Q: What does r2SCAN give for LiNbWO6 (P-421m)?
A: The G-modulus is 66.6 GPa, the tensile modulus is 168 GPa, the Poisson's ratio is 0.26, the density is 6.20 g cm⁻³, the hydrostatic bulk modulus is 113 GPa and the universal anisotropy index A^U is 1.7.

Task: estimate the r2SCAN result for orthorhombic Au₃CuLa₄ (Pmm2).
Answer: G-modulus 15.2 GPa, tensile modulus 42.4 GPa, Poisson's ratio 0.39, density 9.24 g cm⁻³, hydrostatic bulk modulus 65.0 GPa and universal anisotropy index A^U 2.7

Task: estimate the r2SCAN result for orthorhombic Zn₂IrSr (Cmcm).
Answer: G-modulus 22.2 GPa, tensile modulus 58.5 GPa, Poisson's ratio 0.32, density 7.98 g cm⁻³, hydrostatic bulk modulus 52.0 GPa and universal anisotropy index A^U 1.3

Q: What does r²SCAN+U give for spinel nickel germanate?
A: The G-modulus is 91.4 GPa, the tensile modulus is 239 GPa, the Poisson's ratio is 0.31, the density is 6.03 g cm⁻³, the hydrostatic bulk modulus is 208 GPa and the universal anisotropy index A^U is 0.04.
In the lab, Ni2GeO4 (Fd-3m) shows a bulk modulus of 203 GPa.

Q: What does r2SCAN give for orthorhombic Al₂GaCu₂Sr (Cmcm)?
A: The G-modulus is 54.1 GPa, the tensile modulus is 132 GPa, the Poisson's ratio is 0.22, the density is 5.16 g cm⁻³, the hydrostatic bulk modulus is 76.6 GPa and the universal anisotropy index A^U is 0.27.

Task: estimate the r2SCAN result for tetragonal ZnPtIrHf (I4̄m2).
Answer: G-modulus 84.6 GPa, tensile modulus 225 GPa, Poisson's ratio 0.33, density 16.7 g cm⁻³, hydrostatic bulk modulus 216 GPa and universal anisotropy index A^U 0.90

Q: What does r2SCAN give for tetragonal SnNi₈ (I4/mmm)?
A: The G-modulus is 84.1 GPa, the tensile modulus is 221 GPa, the Poisson's ratio is 0.31, the density is 9.47 g cm⁻³, the hydrostatic bulk modulus is 196 GPa and the universal anisotropy index A^U is 0.81.

Task: estimate the r2SCAN result for tetragonal Au₄Ag₅Pd (P4/mmm).
Answer: G-modulus 30.3 GPa, tensile modulus 84.3 GPa, Poisson's ratio 0.39, density 13.9 g cm⁻³, hydrostatic bulk modulus 130 GPa and universal anisotropy index A^U 1.0

Task: estimate the r2SCAN result for monoclinic K₂Cu₃ZnP₃O₁₂F (P2₁/m).
Answer: G-modulus 27.2 GPa, tensile modulus 68.3 GPa, Poisson's ratio 0.26, density 3.81 g cm⁻³, hydrostatic bulk modulus 43.8 GPa and universal anisotropy index A^U 1.7

Task: estimate the r²SCAN+rVV10 result for orthorhombic TaCuK₂Se₄ (Fddd).
Answer: G-modulus 10.2 GPa, tensile modulus 26.7 GPa, Poisson's ratio 0.31, density 4.66 g cm⁻³, hydrostatic bulk modulus 21.5 GPa and universal anisotropy index A^U 2.0

Q: What does r2SCAN give for hexagonal Al₂AgMg₆ (P6̄2m)?
A: The G-modulus is 24.8 GPa, the tensile modulus is 64.2 GPa, the Poisson's ratio is 0.30, the density is 2.83 g cm⁻³, the hydrostatic bulk modulus is 51.6 GPa and the universal anisotropy index A^U is 0.29.

Task: estimate the r²SCAN+U result for tetragonal CrBiGeO₆ (P4₂nm).
Answer: G-modulus 103 GPa, tensile modulus 265 GPa, Poisson's ratio 0.28, density 7.25 g cm⁻³, hydrostatic bulk modulus 201 GPa and universal anisotropy index A^U 1.6